DFT results

InAl$_2$N$_3$ in Immm, orthorhombic
functional: SevenNet-0+D3(BJ) (machine-learned potential)
lowest q = 0 optical phonon frequency ν$_{opt}$ (minus sign if imaginary): -234.8 cm-1

hexagonal AlYO$_3$ in P6$_3$/mmc, hexagonal, biaxial ε$_∥$ = +4.5%, (11-20) plane
functional: GW (G0W0 from PBE)
computed energy band gap: 5.0 eV

Sn$_2$S$_2$SeTe in P3m1, trigonal, biaxial ε$_∥$ = +2%, (0001) plane
functional: r2SCAN+rVV10
N(E) within ~0.2 eV of E$_F$: 0.211 states/eV per atom

PdRu in P4/mmm, on the lattice of NiRu
functional: GGA-PBEsol
N(E) within ~0.2 eV of E$_F$: 1.173 states/eV per atom
average electron speed at the Fermi level: 5.170 10⁵ m/s
VRH shear modulus G: 223.5 GPa
aggregate Young's modulus Y (VRH): 591.0 GPa
single-crystal elastic constant C11: 825.6 GPa
single-crystal elastic constant C12: 369.5 GPa

ZrHfSr$_2$O$_6$ in Pmm2, orthorhombic, lattice parameters set to Sr$_2$HfTiO$_6$ values
functional: GGA-PBE
computed minimum direct band gap: 3.967 eV

half-Heusler FeTaSb
functional: GGA-PBEsol
electron band mass: 0.34 m_0

TaS$_4$ in P4/mcc, tetragonal
functional: GGA-PBE
density ρ: 5.357 g/cm^3
nearest-neighbor distance averaged over all atoms: 2.292 Å
lattice parameter a: 5.562 Å
c lattice constant: 6.195 Å
average distance from the S site to its 5 nearest neighbors: 2.625 Å

TiSO5 in Pnma
functional: SevenNet-0 (machine-learned potential)
formation energy per atom: -2.1 eV/atom
measured: TiSO5 (phase not stated): formation enthalpy -1637 kJ/mol (298 K)

MoZnSr$_2$O$_6$ in Fm-3m, cubic, biaxial ε$_∥$ = +0.75%, (110) plane
functional: MACE-MPA-0 (machine-learned potential)
strain energy: 1.071 meV/atom
mean in-plane stress σ$_∥$ (positive = tensile): 1.746 GPa

NbTaK$_2$O$_6$ in C2, monoclinic
functional: GGA-PBE
volume: 16 Å³ per atom

TiZrSr$_2$O$_6$ in P4/mmm, tetragonal
functional: GGA-PBEsol
lowest q = 0 optical phonon frequency ν$_{opt}$ (minus sign if imaginary): -251.7 cm-1

2H-GaCuO$_2$
functional: r2SCAN+D3(BJ)
computed energy band gap: 1.4 eV
measured: GaCuO2 (delafossite): optical gap 3.6 eV (direct absorption edge)

Zn$_2$Pb$_6$S$_3$Se$_5$ in Pm, monoclinic
functional: PET-OMAD-S (machine-learned potential)
bulk modulus K: 44 GPa

ZnPbSe$_2$ in P3m1, trigonal
functional: GGA-PBE
volume: 31 Å³ per atom

Zr4Al2CN in P-3m1
functional: r²SCAN
remark: doubtful: it includes the strain energy of another functional's geometry
formation energy per atom: -1.0 eV/atom

GaAuNBr in R3m, rhombohedral
functional: PET-OMAD-S (machine-learned potential)
remark: without LO-TO splitting
maximum zone-center phonon frequency (no LO-TO splitting): 662 cm-1

gray As in R-3m, -1.2% uniaxial strain along [1-100]
functional: PBE+D3(BJ)
average transverse strain: 0.393 %

Fe5W3 in Im-3m
functional: BLYP
remark: doubtful: it includes the strain energy of another functional's geometry
formation energy per atom: 0.2 eV/atom

Al$_6$PAs$_2$Sb$_3$ in Pm, monoclinic
functional: PET-MAD-S 1.6 (machine-learned potential)
lowest q = 0 optical phonon frequency ν$_{opt}$ (minus sign if imaginary): 49.91 cm-1

Sr2Y2CP2 in P-6m2, +1.5% uniaxial strain along [1-100]
functional: r²SCAN
computed energy band gap: 0.0 eV

AlPS$_4$ in I222, orthorhombic, biaxial ε$_∥$ = +1.6%, (001) plane
functional: DFT-LDA
remark: without LO-TO splitting
maximum zone-center phonon frequency (no LO-TO splitting): 579 cm-1

GaIn$_5$As$_5$Sb in P3m1, trigonal
functional: RPBE
volume: 31 Å³ per atom

V$_2$Hf$_3$CN$_4$ in R3m, rhombohedral
functional: PET-OMat-S (machine-learned potential)
remark: without LO-TO splitting
maximum zone-center phonon frequency (no LO-TO splitting): 634 cm-1

Se in Pm-3m, cubic, biaxially strained by +3.6% in the (001) plane, cell otherwise fixed
functional: DFT-LDA
remark: doubtful
average electron speed at the Fermi level: 14.82 10⁵ m/s